Pt₂CuIn₄ in R3̄m, (101̄1) surface, 11.0 Å thick film by HSEsol → calculated E_gap 0.00 eV
Pt₂CuGa in I4/mmm, (100) surface, 6.0 Å thick film by HISS+SOC → calculated E_gap 0.00 eV
Sc₄FeRh₃ in I4/mmm, (100) surface, 8.9 Å thick film by HSE06 → calculated E_gap 0.00 eV
zirconium tetrafluoride in Ccce by HSE06+D3 → calculated E_gap 7.89 eV
YRhGa in Pnma by HSE06 → calculated E_gap 0.00 eV
Ag2CuSbTe4 in I-42m, (100) surface, 6.2 Å film by HSE06 → calculated E_gap 0.00 eV
Sc2PdGa3 in P63/mmc, (10-10) surface, 4.6 Å film by HSE06 → calculated E_gap 0.00 eV
Zr₃N₂ in R3m, (112̄0) surface, 8.0 Å thick film by r2SCAN+SOC → calculated E_gap 0.00 eV
LuCd, (110)-oriented film, ca. 13 Å thick, outermost cadmium exchanged for indium by HSE06 → calculated E_gap 0.00 eV
CaInBr₃ in Cmcm, (010) surface, 13.8 Å thick film by HSE06 → calculated E_gap 3.75 eV
Cs₃KS₂ in P4̄m2 by WC → calculated E_gap 2.12 eV
copper indium sulfide in Pnma, (100) surface, 12.8 Å thick film by HSE03+SOC → calculated E_gap 1.63 eV [measured: bulk CuInS2 (chalcopyrite, I-42d): band gap 1.53 eV]
BaPdS₂, (110)-oriented film, ca. 11 Å thick, outermost barium exchanged for strontium by HSE06 → calculated E_gap 1.59 eV
Mg₂Rh₃Ge₂ in R3̄m, (101̄1) surface, 3.6 Å thick film by HSE06 → calculated E_gap 0.00 eV
CoPt₂Ni₃ in Cm by HISS → calculated E_gap 0.00 eV
FeCo4Ni8 in C2/m, (001) surface, 10.1 Å film by r2SCAN → calculated E_gap 0.00 eV